Calculated properties

At the r2SCAN+rVV10 level, C6H6 adsorbed on Mo(110) (clean surface) (supercell area of 1.12 nm²) shows a molecular adsorption energy (negative if bound) of -2.80 eV.
At the PBEsol + dilute-defect thermodynamics level, NiSi in Pnma (Ni-rich by 0.2 at.%) (remark: the same calculation in r2SCAN missed its lab check on diffusion in compounds; a lower path may exist) shows an effective activation energy at 300 °C of diffusion by the Ni vacancy, formation plus migration (along a) of 4.67 eV, an effective activation energy at 300 °C of diffusion by the Ni antisite-vacancy pair, formation plus migration (along a) of 2.46 eV and an effective activation energy at 300 °C of diffusion by the Si antisite-vacancy pair, formation plus migration (along a) of 8.31 eV.
According to hybrid DFT (HSE06), Ni_Mo in rhombohedral MoS₂ (remark: less sure for a partly filled d or f shell; this method missed its lab check) has a transition level above valence band (0/-1) of 0.32 eV, a transition level below conduction band (0/-1) of 1.01 eV, a transition level above valence band (-1/-2) of 1.03 eV and a transition level below conduction band (-1/-2) of 0.31 eV.
According to RPBE on rescaled r2SCAN geometries, an isolated 0.19 nm thick (100) slab of Mo₃Al in Pm3̄n (1 atomic layer, both faces Al/Mo-terminated) (remark: not checked against measurements) has an excess energy over the bulk crystal (0 K, surplus atoms referred to Al metal) of 2.455 eV/atom and an excess energy per nominal surface area (0 K, surplus atoms referred to Al metal) of 2.37 J/m².
At the binary-encounter-Bethe (BEB) theory on Hartree-Fock orbitals with an ωB97M-V threshold level, gaseous InMe2(NMe3) (name: dimethyl(trimethylamine)indium) (remark: not checked against measurements) shows a peak total electron-impact ionization cross section of 20.9 Å² and an electron energy at the peak of the ionization cross section of 74 eV.
At the hybrid DFT (HSE06) level, C_Zn in ZnSe shows a distance from the C atom to its nearest neighbour, Se (charge +2) of 2.05 Å, a displacement of the C atom from the lattice site (charge +2) of 0.02 Å, a distance from the C atom to its nearest neighbour, Se (charge +1) of 1.94 Å, a displacement of the C atom from the lattice site (charge +1) of 0.53 Å, a distance from the C atom to its nearest neighbour, Se (charge -1) of 1.95 Å and a displacement of the C atom from the lattice site (charge -1) of 1.53 Å.
According to rev-vdW-DF2, an ordered monolayer of the carboxylic acid C13H26O2 (R-COOH → RCOO* + ½ H2, R = dodecyl) on adsorbate-free W(110) surface (surface density 4.72 molecules per nm², 1 in each cell) (remark: this kind of calculation missed its lab check) has a monolayer thickness (from the uncoated surface's top atom to the molecules', not counting H) of 15.9 Å.
According to r2SCAN+rVV10, the 180° domain wall on (010) in polar orthorhombic (Pca21) Hf₀.₅Zr₀.₅O₂ (with the tetragonal pattern reversed and the polar layers in register, which is locally Pbca, cations ordered in planes that alternate along c, at -2% biaxial strain across the polar axis) (remark: not checked against measurements) has a wall energy of -69.7 mJ/m², a barrier for the whole wall to move one step (with oxygen crossing the cation plane) of 183.7 mJ/m², a change in polarization across the wall (with oxygen crossing the cation plane) of 131.5 μC/cm² and an expansion across the wall of -4 pm.
At the DD-RSH-CAM level, N_O in cubic In₂O₃ (remark: this charge state isn't settled) shows a distance from the N atom to its nearest neighbour, O (charge +3) of 1.24 Å, a displacement of the N atom from the lattice site (charge +3) of 0.93 Å, a distance from the N atom to its nearest neighbour, O (charge +2) of 1.37 Å, a displacement of the N atom from the lattice site (charge +2) of 0.79 Å, a distance from the N atom to its nearest neighbour, In (charge 0) of 2.14 Å and a displacement of the N atom from the lattice site (charge 0) of 0.20 Å.
According to optB88-vdW//r2SCAN+rVV10, the reaction Hf(NMe2)4 → C8H23HfN4* + H* (by C-H scission; Hf(NMe2)4 = tetrakis(dimethylamido)hafnium) at a full inhibitor layer of trimethylamine (bound by NMe3 → C3H8N* + ½ H2; 3.2 per nm²) on Ru(0001) (clean surface) (supercell area of 1.57 nm²) (remark: not checked against measurements) has a transition-state energy (relative to the separated reactants) of 0.48 eV, an activation barrier (from the adsorbed state) of 1.44 eV, a shift of the transition-state energy by the inhibitor (inhibited less uninhibited surface, each at its best site) of 3.21 eV and a reaction energy (from the separated reactants to the adsorbed products) of -0.02 eV.
According to hybrid DFT (HSE06), an N dangling bond (backed by three Ga) near the interface of SiO2 on the polar faces of Al0.25Ga0.75N (1.1 Å into the Al0.25Ga0.75N from interface 2, the N face, (000-1), of Al0.25Ga0.75N against SiO2) (remark: one site in one model; the defect moves or rebonds away from this site; this method failed its lab check on Si and SiC) has a transition level above valence band of Al0.25Ga0.75N (+1/0) of 1.69 eV.
At the DFT (r2SCAN) level, Tc on Al's site in alpha-Al2O3 in R-3c (charge -2) (remark: such values missed their lab check, which had only other elements) shows an initial-state Al 2p binding-energy shift from the perfect crystal (one atom 2.5 Å from the defect's centre) of -0.97 eV, an initial-state Al 2p binding-energy shift from the perfect crystal (mean over 3 atoms 2.7 Å from the defect's centre) of -0.92 eV and an initial-state Al 2p binding-energy shift from the perfect crystal (mean over 2 atoms 3.3 Å from the defect's centre) of -0.93 eV.
At the hybrid DFT (HSE06) level, a Ga dangling bond (backed by two As and one O) near the interface of Al2O3 on cation-terminated In0.5Ga0.5As(001) (0.5 Å into the In0.5Ga0.5As from interface 2, the lower cation-terminated (001) face of In0.5Ga0.5As against Al2O3, total charge 0, reaction: among the atoms of Ga• + HF, a step that breaks In-As, In-F, Al-O and O-H and forms Ga-F, In-H and Al-F) (remark: one path at one site in one model; a more direct path may be much lower; not checked against measurements) shows an energy of the transition state relative to the neutral dangling bond alone and HF in the gas of 0.44 eV.
According to r2SCAN+rVV10//rev-vdW-DF2, Al(CH₃CH(CH₂)CH₃)(Me-amd)* → Al(CH₃CH(CH₂)CH₃)* + Me-amd* on the Al/Co-terminated CoAl(110) surface (Me-amd: N,N'-dimethylacetamidinate) (remark: the same calculation in rev-vdW-DF2 missed its lab check; the slab's lower magnetic state isn't used) has an activation barrier from the adsorbed reactant of 0.18 eV.
According to ωB97M-V//r2SCAN+rVV10, HBr adsorbed on β-Si3N4(0001) with 6.0 NH2 and 6.0 NH per nm² (coverage 0.67 per nm², intact) (remark: not checked against measurements; at best metastable, as a reacted form is lower in r2SCAN+rVV10) has an adsorption energy (negative if bound) of -0.20 eV.
At the PBE0-D3(BJ)//ωB97X-D3(BJ) level, the gas-phase ion-pair formation e⁻ + InH2(hmds) → InH(hmds)⁺ + H⁻ + e⁻ (hmds: bis(trimethylsilyl)amido) (remark: not checked against measurements) shows a thermochemical threshold energy at 0 K of 8.12 eV.
According to r2SCAN+rVV10, the coincidence interface of Ir(111) with two sheets of graphene (surface cell ratio 13:16, relative rotation 13.9°, residual graphene strain -0.5% / -0.5%) (remark: an idealized interface) has a lowest formation energy of an interfacial Ir vacancy (against bulk Ir) of 1.24 eV and a lowest formation energy of an interfacial Ir interstitial (against bulk Ir) of 1.09 eV.
At the DFT (r2SCAN) level, an O atom (bonded to 2 Ga and 1 Zn; 2.84 Å from the defect) at an O vacancy (charge +2; the missing O was bonded to 2 In and 1 Ga; nearest metals In at 2.1 Å, In at 2.5 Å, Ga at 2.6 Å, Ga at 3.2 Å and Zn at 3.6 Å) in a-InGaZnO₄ at a low density of 5.53 g/cm³ (remark: not checked against measurements; a learned potential made the glass; includes a lasting rearrangement of the glass; without the cell's charged background, about 0.2 eV higher per unit of positive charge; with the core hole its sign may differ) shows an initial-state O 1s binding-energy shift (relative to its element's mean in the defect-free film) of 0.08 eV and an initial-state O 1s binding-energy shift (relative to the same atom without the defect) of 0.33 eV.
At the HISS level, an O vacancy near the interface of amorphous Al2O3 on amorphous InGaZnO4 (1.2 Å into the amorphous Al2O3 from interface 1, total charge +1, reaction: H in the O vacancy → the vacancy + H on a nearby anion) (remark: one path at one site in one model; the products have a lower arrangement; not checked against measurements) shows a reverse barrier of 1.09 eV.
According to RPBE//rev-vdW-DF2, SiH₄* → SiH₃* + H* on Si-terminated C54-TiSi₂(111) with 17.6 Ti/nm² preadsorbed (A = 1.36 nm²) (remark: the program warned about an electronic state; an adsorbed state may be short-lived; the saddle is mainly another motion than the bond's breaking) has a reverse activation barrier from the separately adsorbed products of 2.29 eV.
At the r2SCAN+rVV10 level, tetragonal (P42/nmc) Hf0.5Zr0.5O2 with Ce on 6.25% of the cation sites (clamped to the polar phase's (001) plane at -2% biaxial strain, in its own lowest orientation, one quasi-random Hf15Zr15Ce2O64 cell) shows an effective coordination number of Ce of 7.7, a mean bond length of Ce of 2.281 Å, an effective coordination number of Hf of 6.7, a mean bond length of Hf of 2.134 Å, an effective coordination number of Zr of 7.0 and a mean bond length of Zr of 2.154 Å.
According to LDA on PBEsol geometries, randomly placed Ti vacancies in TiN in Fm-3m (12.0 per 100 lattice sites, or 24% of the Ti sites) has a density of states at the Fermi level of 0.11 states/(eV atom).
According to DFT (LDA), charge-compensated Ca-doped tetragonal ZrO₂ (P42/nmc) with Ca on 3.12% of cation sites and vacancies on 1.56% of O sites (Zr₃₁CaO₆₃ SQS supercell, one configuration, matched to the polar phase's (111) plane at 0% biaxial strain, own lowest-energy orientation) (remark: the same calculation in r2SCAN+rVV10 missed its lab check) has an energy relative to the polar Pca21 film of -1.6 meV per formula unit.
According to HSE06 (relaxed in HSE06), amorphous indium zinc oxide (In:Zn = 1:2 in atomic ratio) with interstitial hydrogen (simulation cell of 156 atoms, sample ID 2, Fermi level at the conduction band bottom, energies vs. ½H₂) (remark: a learned potential made the glass; not checked against measurements; corrected for the glass's own relaxation) has a formation energy at the most stable site (charge +1) of -1.49 eV.
At the ωB97X-D3(BJ) level, gaseous FeF2(CO)3 (name: tricarbonyldifluoroiron) shows a Hirshfeld charge on the Fe atom of 0.31 e, a Hirshfeld charge on each F atom of -0.37 e, a least positive Hirshfeld charge on one carbonyl ligand of 0.14 e, a most positive Hirshfeld charge on one carbonyl ligand of 0.15 e, a Hirshfeld spin population on the Fe atom of 3.61 and a Hirshfeld spin population on each F atom of 0.15.
According to r2SCAN+SOC + a Boltzmann size-effect model, LuSi in Cmcm (orientation-averaged, single crystal, diffuse surface scattering (p = 0)) (remark: not checked against measurements; its bulk resistivity comes from a calculation that missed its lab check) has a square-wire resistivity at 295 K (5 nm wide) of 95.0 μΩ cm, a square-wire resistivity at 295 K (10 nm wide) of 62.5 μΩ cm, a square-wire resistivity at 295 K (20 nm wide) of 46.2 μΩ cm and a square-wire resistivity at 295 K (50 nm wide) of 36.9 μΩ cm.
According to rev-vdW-DF2//r2SCAN+rVV10, the removal of one surface atom as SiI2(g) on H-terminated Si(100)-(2×1), one H per dimer atom, after substituting I for 6.8 H per nm² (cell area 1.18 nm²) (remark: not checked against measurements; an upper bound) has a removal energy (at the easiest site found, with any ligands taken from the surface) of 4.49 eV.
According to ωB97X-D3(BJ), gaseous SbOF2⁻ (singlet, anion of: difluorooxoantimony) has a Hirshfeld charge on the Sb atom of 0.31 e, a Hirshfeld charge on the O atom of -0.60 e and a Hirshfeld charge on each F atom of -0.35 e.
According to DFT (r2SCAN), the P_C–Vac_Si complex in 4H-SiC (hk pair with h on the Si sublattice and k on the C sublattice, net magnetic moment 1 μB when the charge is 0 and 0 μB when it is -1) (remark: the same atoms are lower as another defect; the spin is unsure; it has rearranged away from the named sites; such energies were too low in their lab check) has a vertical photoionization energy (electron release from charge -1) of 1.68 eV and a vertical emission energy if radiative (hole capture at charge -1) of 0.92 eV.
According to transition-state theory on r2SCAN+rVV10, the reaction Si-N + NH3 → Si-NH2 + H-N of one molecule with one Si-N bond in amorphous Si₅₂N₅₆H₁₆ (a model of Si-rich SiN:H at 13 at.% H concentration) (attack at Si bearing 1 H and 3 N, one 1.71 Å bond chosen as representative, leaving N attached to 3 Si with its other bonds 115° and 118° from it) (remark: not checked against measurements; the glass is a bond-switching model; other bonds change too; the attacked bond doesn't fully break; includes a lasting rearrangement of the glass; no tunnelling or back reaction) has a log10 of the rate per bond in s⁻¹ (in equilibrium with the gas at 1 bar, 400 °C) of -18.5 and a log10 of the rate per bond in s⁻¹ (in equilibrium with the gas at 1 bar, 900 °C) of -8.5.
At the RPBE//rev-vdW-DF2 level, the reaction SiH2CH3* → CH3* + SiH2* on Si-terminated HfSi(210) (axes b < c < a) (remark: the barrier may be far too high, as the path may not begin at the reactant's lowest pose) shows an activation barrier from the adsorbed reactant of 1.37 eV.
According to r2SCAN+rVV10, the ligand transfer F* + HI → I* + HF, which hands I to a top Si atom (originally bonded to 3 O and 1 F) on α-cristobalite SiO₂(101) with an F coverage of 4.9 nm⁻² (cell area 1.63 nm²) (remark: this method missed its lab check on barriers) has an activation barrier (from the adsorbed state) of 1.94 eV, a transition-state energy (relative to the separated reactants) of 1.70 eV, a reverse barrier (from the adsorbed products) of 1.19 eV and an overall barrier (largest rise from any state to a later one, desorption included) of 1.94 eV.